Simulation summary

## Y4Pt3Ga in Pmm2, no. 25, -1% biaxial strain in the (001) plane
hybrid DFT (HSE06) results
theoretical E_gap: 0.00 eV

## CO2 in R-3m, no. 166, at 1 GPa
rVV10 results
median energy of optical transitions: 9.016 eV

## ScPt5In2 in I4/mmm, no. 139
DFT (r2SCAN) results
cell volume per atom: 16.7 Å³ per atom

## Hg2PoTe in P4/mmm, no. 123, +3% uniaxial strain along [110]
PET-MAD-S 1.6 (machine-learned potential) results
cell volume per atom: 29.6 Å³ per atom